Calculated properties

Formula; Space group; System; Functional; Remark; Result; measured
TaFeLaKO6; P4mm, No. 99; nitrogen incorporated on the oxygen sublattice (NO) (site 1 of 4), doped with 16.7% nitrogen; DFT-LDA; not the ground state; "electronic density of states near the Fermi level (within about 0.4 eV) 0.322 states/eV per atom; spin polarization around the Fermi energy -40.80 %; net spin magnetic moment per cell 3.326 μ_B; largest on-site spin moment 2.616 μ_B"; -
Zr2CSn MAX phase; -; neutral carbon vacancy (VC), vs. pure elements, 32 atoms/cell; r2SCAN+D3(BJ); doubtful: it includes the strain energy of another functional's geometry; defect formation enthalpy ΔHf 3.43 eV; -
rock-salt InP; Fm-3m, No. 225; (001) surface, 11.1 Å slab; GGA-PBEsol; doubtful: it includes the strain energy of another functional's geometry; surface formation energy 0.46 J/m^2; InP (F-43m): surface energy = 0.86 J/m² (single crystal, (110) face, indentation bend fracture)
WC-type NbN; P-6m2; (11-20) surface, 7.4 Å film; GGA-PBE; -; surface formation energy 2.87 J/m^2; -
ReMoSe4; C2/m, No. 12; -; PBE+D3(BJ); -; "cell parameter a 26.11 Å; b 3.230 Å; unit-cell edge length c 5.670 Å; density ρ 8.500 g/cc; avg. NN distance rNN 2.514 Å; angle β between the conventional lattice vectors a and c 102.2 °"; -
α-SnS; -; -; HSEsol; -; computed band gap Eg 1.37 eV; band gap = 1.1 eV (orthorhombic, approximate)
NbPb2ScO6; Amm2, No. 38; -; GGA-PBE; -; bulk modulus 89 GPa; -
zinc-blende BeS; F-43m; -; GW (G0W0 from PBE); -; computed band gap Eg 4.37 eV; band gap = 5.5 eV
SnGeO4; P21/c, No. 14; (010) surface, 4.6 Å slab; HSE03; -; computed band gap Eg 3.31 eV; -
PdSn4; Ccce; (110) surface, 8.6 Å film; DFT-LDA; -; surface formation energy 0.78 J/m^2; -
Sn2CuAu; P-3m1, No. 164; -; GGA-PBE; -; "elastic stiffness c13 51.98 GPa; elastic stiffness c33 141.4 GPa; elastic stiffness c44 35.07 GPa"; -
Al4AsP3; P-43m, No. 215; neutral arsenic on the aluminum site (AsAl), supercell of 32 atoms; PBE0@PBE; -; computed gap between the highest occupied and lowest unoccupied levels 1.103 eV; -